DFT results

orthorhombic Mo2NiCuAl4 (Amm2, #38)
functional: DFT-HSE06
computed Eg: 0.0 eV

ZrTa3Pt2Ge4 (Cm), -0.5% uniaxial strain along [001]
functional: DFT-HSE06
computed Eg: 0.0 eV